Calculated properties

AlI₂/Mo(321) | rev-vdW-DF2 (remark: a bond is so stretched that an adsorbate may be little more than its pieces; some starts fell apart, so it may be short-lived) | nearest surface Mo distance from adsorbate Al 2.59 Å | nearest surface Mo distance from adsorbate I 2.81 Å | intra-adsorbate Al–I bond length 2.52 Å